Calculated properties

Ag3Ga2P3 (P2)
functional: r2SCAN+rVV10
density ρ: 6.05 g/cm3
energy relative to competing phases: 70 meV per atom
cohesion energy: 3.47 eV per atom
density of states at the Fermi level: 0.14 per eV per atom

MgSi(BO3)2 (R-3)
functional: r2SCAN
E_f: -2.8 eV per atom

trigonal W3SiN5 (P-31m)
functional: r2SCAN
magnetization M: 0.0 μB/atom

AgCu2SbO4 (P2/c)
functional: r2SCAN+rVV10
E_f: -0.9 eV per atom

monoclinic Bi2Mg10Te7 (P21), (101)-oriented surface
functional: r2SCAN+rVV10
remark: perhaps lowered by a distortion
surface energy per unit area: 0.4 J m⁻²

tetragonal PdTiO4 (I41md)
functional: r2SCANh
E_f: -1.9 eV per atom

SiB2CS2 (P3m1)
functional: r2SCAN+rVV10
E_f: -0.4 eV per atom

trigonal LiCo3Ni4H2 (P-3m1), (0001)-oriented surface
functional: r2SCAN
E_vac − EF: 3.2 eV

Ba2Sr2MnFeTaWO12 (R3), (10-11) surface
functional: r2SCAN
remark: may be polar
surface energy per unit area: 1.1 J m⁻²

tetragonal ErCoGe (P4/nmm), double counting: fixed, bands: pbesol, kelvin: 600
functional: PBEsol+DMFT at 600 K with a fixed double counting, paramagnetic
remark: 4f levels left out; 4f moments left out
paramagnetic DMFT band gap: 0.0 eV
DMFT mass enhancement: 1.80
Sommerfeld constant per formula unit calculated within DMFT: 14.1 mJ/(mol K²)
largest long-lived local moment along one axis in paramagnetic DMFT: 0.50 μB
largest DMFT instantaneous on-site magnetic moment (z component): 1.47 μB

CaCl2 (P42/mnm)
functional: derived from diffusion Monte Carlo on cohesion (with LDA's fixed nodes) and from the RPA on formation and cohesion (on r2SCAN's orbitals)
RPA underestimation of the cohesive energy: 0.30 eV per atom

triclinic Sr2RuIO6 (P-1)
functional: r2SCAN
density ρ: 5.19 g/cm3
energy relative to competing phases: 36 meV per atom
cohesion energy: 4.67 eV per atom
density of states at the Fermi level: 0.10 per eV per atom

monoclinic IrV2O5 (C2/c)
functional: r2SCAN+U
calculated energy band gap: 0.0 eV

tetragonal Fe6Al9Ge (P4mm)
functional: r2SCAN
max. atomic moment: 1.24 μB
saturation magnetization: 0.00 T
spin polarization ratio at the Fermi energy (absolute value): 1 %

orthorhombic Ba2Fe3IrAs4 (Ibam)
functional: r2SCAN
rigidity modulus: 38 GPa
modulus of elasticity in tension: 97 GPa

monoclinic BeMnF6 (P21/c)
functional: r2SCAN
mass of F2 liberated in step 1 per unit mass of starting material: 10.7 %

orthorhombic ZrMoN2 (Pnma)
functional: r2SCAN
rigidity modulus: 160.6 GPa
modulus of elasticity in tension: 407 GPa

monoclinic Cs3Cd2VSe6 (C2/c), start: r²SCAN
functional: derived from DFT (r2SCAN)
energy gap Eg of the r²SCAN calculation used as input to G₀W₀: 1.04 eV

orthorhombic La2Cu2O5 (Pnma)
functional: r2SCAN+U
rigidity modulus: 42 GPa
modulus of elasticity in tension: 111 GPa

orthorhombic PtSiO4 (Pnc2)
functional: r2SCAN
average volume per atom: 9 Å3/atom

monoclinic Ni2ZrTe3 (P21/m)
functional: r2SCAN+rVV10
remark: the crystal is unstable
exothermicity of reaction with solid S: 1.65 eV per S atom

monoclinic ZnMo4O8 (C2)
functional: r2SCAN+U
E_f: -1.8 eV per atom

tetragonal ZrMoO5 (P4/n)
functional: r2SCAN+rVV10
calculated smallest direct gap: 2.30 eV

rhombohedral CuSi3 (R-3m)
functional: r2SCAN
E_f: 0.1 eV per atom

orthorhombic NiPtS2 (Pmna)
functional: HSE06
average volume per atom: 17 Å3/atom

cubic Bi4Fe3O12 (I-43d), transition: Néel
functional: HSE06 fit to orders
HSE06 Weiss constant from a fit to ordered spin states: -73 K

orthorhombic La2FeGe4 (Amm2)
functional: PBEsol
remark: the magnetic order is undecided
max. atomic moment: 1.37 μB
saturation magnetization: 0.14 T
spin polarization ratio at the Fermi energy (absolute value): 14 %
E(lowest non-FM order) − E(FM): 0.0 meV per magnetic atom

monoclinic LaNbSe4 (P21/c)
functional: r2SCAN+rVV10
density ρ: 5.98 g/cm3
energy relative to competing phases: 91 meV per atom
cohesion energy: 5.07 eV per atom
density of states at the Fermi level: 0.07 per eV per atom

triclinic CsSc3In3(NO2)F20 (P-1), start: r²SCAN
functional: derived from DFT (r2SCAN)
energy gap Eg of the r²SCAN calculation used as input to G₀W₀: 3.80 eV

triclinic vanadium pentoxide (P1), no spin
functional: r2SCAN+rVV10
E_f: -2.5 eV per atom
experimental value: V2O5 (Pmmn): formation enthalpy -370.6 kcal/mol (298.15 K)

triclinic Sr3Al3N5 (P-1)
functional: derived from DFT (r2SCAN)
energy gap Eg of the r²SCAN calculation used as input to G₀W₀: 2.74 eV

monoclinic Rb2Cr2Te2S (P2/m)
functional: r2SCAN+rVV10
density ρ: 4.55 g/cm3
energy relative to competing phases: 81 meV per atom
cohesion energy: 3.30 eV per atom